Calculated properties

According to HSE06 ΔSCF on r²SCAN geometries, a complex of gallium on the zinc site and an indium vacancy in ZnGaInO4 (space group P2/m, monoclinic) (Ga and Zn ordered in rows, charge -2, on the In site with 6 O at 2.15 to 2.21 Å, atom: O with 1 Zn at 1.88 Å and 2 In at 2.06 Å, 2.4 Å from the defect) (remark: such values missed their lab check) has a ΔEB(O 1s) relative to the same site in the perfect lattice of -1.63 eV and an O 1s core-level binding energy shift relative to the average over O sites in the perfect crystal of -1.87 eV.